crystal  symmetry  method  remark  result
CrBaO4  I4_1/amd  PBEsol  -  VRH shear modulus G 14.10 GPa; VRH Young's modulus 38.82 GPa; ν_VRH 0.377; longitudinal sound velocity vl (polycrystalline) 4.221 km/s; vt (polycrystal) 1.875 km/s; Debye temperature ΘD from the average sound velocity 242.7 K
Mo3S5Te  Cm  MACE-MPA-0+D3(BJ) (machine-learned potential)  -  VRH shear modulus G 37.36 GPa; VRH Young's modulus 94.06 GPa; ν_VRH 0.259
AuSc2Mg  P4/mmm  PET-MAD-S 1.6 (machine-learned potential)  -  VRH shear modulus G 38.73 GPa; VRH Young's modulus 99.23 GPa; elastic stiffness coefficient c11 131.4 GPa; elastic stiffness coefficient c12 25.16 GPa; elastic stiffness coefficient c13 65.60 GPa; elastic stiffness coefficient c33 106.8 GPa
HgZn2O3  C2/m  PBEsol  -  VRH shear modulus G 22.46 GPa; VRH Young's modulus 63.97 GPa; ν_VRH 0.424; longitudinal sound velocity vl (polycrystalline) 4.400 km/s; vt (polycrystal) 1.599 km/s; Debye temperature ΘD from the average sound velocity 236.5 K
Pt3PdFe  Cm  MACE-MPA-0 (machine-learned potential)  -  VRH shear modulus G 78.62 GPa; VRH Young's modulus 210.9 GPa; ω_max(Γ) of the simulation cell 185.1 cm⁻¹; ΔH_mix relative to FePt4 (I4/m) and FePd4 (I4/m) -6.789 meV atom⁻¹; ν_VRH 0.341; longitudinal sound velocity vl (polycrystalline) 4.440 km/s
Ag2Rb2Cs2PAs  Pm  MACE-MPA-0 (machine-learned potential)  -  VRH shear modulus G 7.71 GPa; VRH Young's modulus 20.24 GPa; ω_max(Γ) of the simulation cell 279.9 cm⁻¹; ΔH_mix relative to Cs4Ag2PAs (Amm2) and Rb4Ag2PAs (Amm2) 1.892 meV atom⁻¹; ν_VRH 0.312; longitudinal sound velocity vl (polycrystalline) 2.495 km/s
RhIr2Cr  I4/mmm  PET-OMat-S (machine-learned potential)  -  VRH shear modulus G 173.2 GPa; VRH Young's modulus 429.9 GPa; elastic stiffness coefficient c11 443.4 GPa; elastic stiffness coefficient c12 217.4 GPa; elastic stiffness coefficient c13 188.1 GPa; elastic stiffness coefficient c33 421.2 GPa
Pd4Zr3HfGe4  Pm  PBEsol  -  VRH shear modulus G 85.60 GPa; VRH Young's modulus 219.6 GPa; ω_max(Γ) of the simulation cell 258.4 cm⁻¹; ΔH_mix relative to ZrPdGe (Pnma) and HfPdGe (Pnma) -0.260 meV atom⁻¹; ν_VRH 0.282; longitudinal sound velocity vl (polycrystalline) 5.394 km/s
Mg2SrF6  P-31m  PBEsol  -  VRH shear modulus G 32.15 GPa; VRH Young's modulus 83.83 GPa; elastic stiffness coefficient c11 120.6 GPa; elastic stiffness coefficient c12 54.41 GPa; elastic stiffness coefficient c13 52.50 GPa
InAl11P2Sb10  Amm2  MACE-MPA-0+D3(BJ) (machine-learned potential)  -  VRH shear modulus G 26.67 GPa; VRH Young's modulus 70.17 GPa; ω_max(Γ) of the simulation cell 395.9 cm⁻¹; ΔH_mix relative to In6PSb5 (Pmm2) and Al6PSb5 (Pmm2) 0.162 meV atom⁻¹; ν_VRH 0.316; HV (empirical estimate) 4.027 GPa
Ti3ZrGe2  I4mm  PET-MAD-S 1.6 (machine-learned potential)  -  VRH shear modulus G 54.70 GPa; VRH Young's modulus 140.1 GPa; elastic stiffness coefficient c11 145.3 GPa; elastic stiffness coefficient c12 100.3 GPa; elastic stiffness coefficient c13 63.11 GPa; elastic stiffness coefficient c33 218.2 GPa
AuBa2Sb  Fm-3m  PET-OMat-S (machine-learned potential)  -  VRH shear modulus G 15.09 GPa; VRH Young's modulus 38.77 GPa; ν_VRH 0.285; longitudinal sound velocity vl (polycrystalline) 2.716 km/s; vt (polycrystal) 1.490 km/s; Debye temperature ΘD from the average sound velocity 149.4 K
NiCoGeSi  Pmm2  PET-OMat-S (machine-learned potential)  doubtful: it relaxed to a cell whose proportions differ from the given one's by over 8%  VRH shear modulus G 46.95 GPa; VRH Young's modulus 128.6 GPa; ν_VRH 0.370; longitudinal sound velocity vl (polycrystalline) 5.550 km/s; vt (polycrystal) 2.522 km/s; Debye temperature ΘD from the average sound velocity 366.9 K
Y2SnN  R-3m  MACE-MPA-0 (machine-learned potential)  -  VRH shear modulus G 45.10 GPa; VRH Young's modulus 112.7 GPa; elastic stiffness coefficient c11 132.0 GPa; elastic stiffness coefficient c12 44.01 GPa; elastic stiffness coefficient c13 40.23 GPa; elastic stiffness coefficient c33 163.1 GPa
Ga2In2Se3Te  Pm  rVV10  -  VRH shear modulus G 14.51 GPa; VRH Young's modulus 37.12 GPa; ν_VRH 0.279
AgPdZrMg  F-43m  EAM (force field)  -  VRH shear modulus G 29.32 GPa; VRH Young's modulus 81.38 GPa; elastic stiffness coefficient c11 130.8 GPa; elastic stiffness coefficient c12 115.5 GPa; elastic stiffness coefficient c44 65.46 GPa; ν_VRH 0.388